Simulation summary

[Eliashberg theory (on r²SCAN's linear response, with PBEsol's spin-orbit correction)] Ge3Te4 (space group R-3m): clean-limit coherence length (r2SCAN, with any SOC correction) = 59 nm, λep⟨(ħω)²⟩ in r²SCAN, including any correction for spin–orbit coupling = 99 meV², logarithmic average phonon frequency ω_log in r2SCAN, including any spin-orbit correction = 7.6 meV
[Eliashberg theory (on r²SCAN's linear response, with PBEsol's spin-orbit correction)] Ta5Se2 (space group I4/mmm): clean-limit coherence length (r2SCAN, with any SOC correction) = 55 nm, λep⟨(ħω)²⟩ in r²SCAN, including any correction for spin–orbit coupling = 156 meV², logarithmic average phonon frequency ω_log in r2SCAN, including any spin-orbit correction = 11.8 meV
[Eliashberg theory (on r²SCAN's linear response, with PBEsol's spin-orbit correction)] ZnAuNb3 (space group I4mm), spin-orbit: if heavy: clean-limit coherence length (r2SCAN, with any SOC correction) = 561 nm, λep⟨(ħω)²⟩ in r²SCAN, including any correction for spin–orbit coupling = 162 meV²
[Eliashberg theory (on r²SCAN's linear response, with PBEsol's spin-orbit correction)] TaHfC2 (space group R-3m): clean-limit coherence length (r2SCAN, with any SOC correction) = 178 nm, λep⟨(ħω)²⟩ in r²SCAN, including any correction for spin–orbit coupling = 1235 meV², logarithmic average phonon frequency ω_log in r2SCAN, including any spin-orbit correction = 27.8 meV
[Eliashberg theory (on r²SCAN's linear response, with PBEsol's spin-orbit correction)] Hf2ScN3 (space group P-3m1): clean-limit coherence length (r2SCAN, with any SOC correction) = 185 nm, λep⟨(ħω)²⟩ in r²SCAN, including any correction for spin–orbit coupling = 1018 meV², logarithmic average phonon frequency ω_log in r2SCAN, including any spin-orbit correction = 29.6 meV
[Eliashberg theory (on r²SCAN's linear response, with PBEsol's spin-orbit correction)] Pd3SnH (space group Pm-3m): clean-limit coherence length (r2SCAN, with any SOC correction) = 123 nm, λep⟨(ħω)²⟩ in r²SCAN, including any correction for spin–orbit coupling = 435 meV², logarithmically averaged phonon energy ħω_log = 12.4 meV
[Eliashberg theory (on r²SCAN's linear response, with PBEsol's spin-orbit correction)] Sn2Se3 (tin sesquiselenide) (space group P-3m1): clean-limit coherence length (r2SCAN, with any SOC correction) = 131 nm, λep⟨(ħω)²⟩ in r²SCAN, including any correction for spin–orbit coupling = 81 meV², logarithmic average phonon frequency ω_log in r2SCAN, including any spin-orbit correction = 8.2 meV
[Eliashberg theory (on r²SCAN's linear response, with PBEsol's spin-orbit correction)] Hf4ScN5 (space group R-3m): clean-limit coherence length (r2SCAN, with any SOC correction) = 93 nm, λep⟨(ħω)²⟩ in r²SCAN, including any correction for spin–orbit coupling = 1097 meV², logarithmic average phonon frequency ω_log in r2SCAN, including any spin-orbit correction = 26.0 meV
[Eliashberg theory (on r²SCAN's linear response, with PBEsol's spin-orbit correction)] W3B2 (space group Cmmm), spin-orbit: if heavy: clean-limit coherence length (r2SCAN, with any SOC correction) = 138 nm, relative spread of the superconducting gap over the Fermi surface (r2SCAN, with any SOC correction) = 20 %, λep⟨(ħω)²⟩ in r²SCAN, including any correction for spin–orbit coupling = 572 meV²
[Eliashberg theory (on r²SCAN's linear response, with PBEsol's spin-orbit correction)] HfNb2C3 (space group P-3m1): clean-limit coherence length (r2SCAN, with any SOC correction) = 78 nm, λep⟨(ħω)²⟩ in r²SCAN, including any correction for spin–orbit coupling = 1190 meV², logarithmic average phonon frequency ω_log in r2SCAN, including any spin-orbit correction = 28.3 meV
[Eliashberg theory (on r²SCAN's linear response, with PBEsol's spin-orbit correction)] BiNb5 (space group Cmmm): clean-limit coherence length (r2SCAN, with any SOC correction) = 246 nm, λep⟨(ħω)²⟩ in r²SCAN, including any correction for spin–orbit coupling = 175 meV², logarithmic average phonon frequency ω_log in r2SCAN, including any spin-orbit correction = 16.0 meV
[Eliashberg theory (on r²SCAN's linear response, with PBEsol's spin-orbit correction)] Hf2SiN (space group P6_3/mmc): clean-limit coherence length (r2SCAN, with any SOC correction) = 217 nm, λep⟨(ħω)²⟩ in r²SCAN, including any correction for spin–orbit coupling = 492 meV², logarithmic average phonon frequency ω_log in r2SCAN, including any spin-orbit correction = 18.7 meV
[Eliashberg theory (on r²SCAN's linear response, with PBEsol's spin-orbit correction)] Ta2BC (space group Cmcm): clean-limit coherence length (r2SCAN, with any SOC correction) = 86 nm, λep⟨(ħω)²⟩ in r²SCAN, including any correction for spin–orbit coupling = 990 meV², logarithmic average phonon frequency ω_log in r2SCAN, including any spin-orbit correction = 20.8 meV
[Eliashberg theory (on r²SCAN's linear response, with PBEsol's spin-orbit correction)] PdTe2 (space group P-3m1): clean-limit coherence length (r2SCAN, with any SOC correction) = 528 nm, λep⟨(ħω)²⟩ in r²SCAN, including any correction for spin–orbit coupling = 77 meV², logarithmic average phonon frequency ω_log in r2SCAN, including any spin-orbit correction = 9.8 meV
[Eliashberg theory (on r²SCAN's linear response, with PBEsol's spin-orbit correction)] HfScN2 (space group I4_1/amd), spin-orbit: if heavy: clean-limit coherence length (r2SCAN, with any SOC correction) = 425 nm, relative spread of the superconducting gap over the Fermi surface (r2SCAN, with any SOC correction) = 49 %, λep⟨(ħω)²⟩ in r²SCAN, including any correction for spin–orbit coupling = 1046 meV²
[Eliashberg theory (on r²SCAN's linear response, with PBEsol's spin-orbit correction)] Cr2Ta (space group P6_3/mmc): clean-limit coherence length (r2SCAN, with any SOC correction) = 58 nm, λep⟨(ħω)²⟩ in r²SCAN, including any correction for spin–orbit coupling = 420 meV², logarithmically averaged phonon energy ħω_log = 22.9 meV
[Eliashberg theory (on r²SCAN's linear response, with PBEsol's spin-orbit correction)] Rb3Li2Sn9 (space group Immm): clean-limit coherence length (r2SCAN, with any SOC correction) = 294 nm, λep⟨(ħω)²⟩ in r²SCAN, including any correction for spin–orbit coupling = 74 meV², logarithmic average phonon frequency ω_log in r2SCAN, including any spin-orbit correction = 7.2 meV
[Eliashberg theory (on r²SCAN's linear response, with PBEsol's spin-orbit correction)] Pt (platinum), spin-orbit: if heavy: clean-limit coherence length (r2SCAN, with any SOC correction) = 265 nm, λ × mean-squared phonon energy = 84.5 meV²
[Eliashberg theory (on r²SCAN's linear response, with PBEsol's spin-orbit correction)] Pt4Mo (space group Immm), spin-orbit: if heavy: clean-limit coherence length (r2SCAN, with any SOC correction) = 385 nm, λep⟨(ħω)²⟩ in r²SCAN, including any correction for spin–orbit coupling = 120 meV²
[Eliashberg theory (on r²SCAN's linear response, with PBEsol's spin-orbit correction)] WMoB2 (space group Amm2): clean-limit coherence length (r2SCAN, with any SOC correction) = 113 nm, λep⟨(ħω)²⟩ in r²SCAN, including any correction for spin–orbit coupling = 869 meV², logarithmically averaged phonon energy ħω_log = 27.0 meV
[Eliashberg theory (on r²SCAN's linear response, with PBEsol's spin-orbit correction)] AlTa3B8 (space group P6/mmm): clean-limit coherence length (r2SCAN, with any SOC correction) = 130 nm, λep⟨(ħω)²⟩ in r²SCAN, including any correction for spin–orbit coupling = 1219 meV², logarithmic average phonon frequency ω_log in r2SCAN, including any spin-orbit correction = 25.6 meV
[Eliashberg theory (on r²SCAN's linear response, with PBEsol's spin-orbit correction)] TiTaSi4 (space group Amm2), spin-orbit: if heavy: clean-limit coherence length (r2SCAN, with any SOC correction) = 194 nm, relative spread of the superconducting gap over the Fermi surface (r2SCAN, with any SOC correction) = 69 %, λep⟨(ħω)²⟩ in r²SCAN, including any correction for spin–orbit coupling = 497 meV²
[Eliashberg theory (on r²SCAN's linear response, with PBEsol's spin-orbit correction)] KPt2In5 (space group Immm), spin-orbit: if heavy: clean-limit coherence length (r2SCAN, with any SOC correction) = 1451 nm, λep⟨(ħω)²⟩ in r²SCAN, including any correction for spin–orbit coupling = 47 meV²
[Eliashberg theory (on r²SCAN's linear response, with PBEsol's spin-orbit correction)] NbHf3C4 (space group R-3m): clean-limit coherence length (r2SCAN, with any SOC correction) = 139 nm, λep⟨(ħω)²⟩ in r²SCAN, including any correction for spin–orbit coupling = 1118 meV², logarithmically averaged phonon energy ħω_log = 29.9 meV